DFT results

EuPtBi (P-6m2, No. 187), 2 GPa by DFT-PBEsol → lattice constant a 4.726 Å, lattice constant c 3.650 Å, density 13.08 g/cm³, mean distance to the nearest neighbour 2.913 Å, mean distance from the Eu site to its 12 nearest neighbours 3.283 Å
Ba2N (R-3m, No. 166) by r2SCAN+D3(BJ) (remark: doubtful) → lattice constant a 3.985 Å [experiment: a = 4.029, c = 22.425 Å (293 K)]
Au2SbAsO8 (C2, No. 5) by DFT-PBE → lattice constant a 8.233 Å, lattice constant b 6.885 Å, density 5.566 g/cm³, mean distance to the nearest neighbour 1.868 Å, β of the conventional cell 96.57 °
TiGe3O8 (Immm, No. 71) by DFT-PBE → lattice constant a 5.868 Å, lattice constant b 6.384 Å, lattice constant c 6.418 Å, density 5.439 g/cm³, mean distance to the nearest neighbour 1.911 Å